DFT results

1. K7NaSe4 (space group P-43m): DFT (PBEsol) birefringence (extraordinary less ordinary index) 0.000
2. orthorhombic VRuIr2O8 (space group Immm): DFT (PBEsol) net moment 0.04 μB per atom
3. wurtzite InAs (space group P63mc), +1% uniaxial strain along [11-20]: DFT (r2SCAN) energy relative to the unstrained cell 0.682 meV/atom, uniaxial stress, positive in tension 0.764 GPa
4. rhombohedral Sc3Y2Al2N7 (space group R-3m): DFT (PBEsol) volume 11.2 Å³ per atom
5. PdSi2 (space group Fm-3m): hybrid DFT (HSE06) lowest optical phonon at the zone centre (negative if imaginary) 250.9 cm⁻¹
6. Ba3Fe2PbO9 (space group P-3m1): PBEsol+SOC (remark: not the ground state) density of states within about 0.4 eV of the Fermi level 0.290 states/eV per atom, largest spin moment on one atom 2.884 μB, largest orbital moment on one atom, in size 0.022 μB
7. In2CoSn (space group P63/mmc): mTASK density of states within about 0.2 eV of the Fermi level 0.386 states/eV per atom, spin polarisation near the Fermi level -10.32 %, largest spin moment on one atom 1.542 μB
8. orthorhombic Mg2Cd2HgTe5 (space group Imm2), -0.8% biaxial strain parallel to (100): DFT-LDA calculated band gap 0.83 eV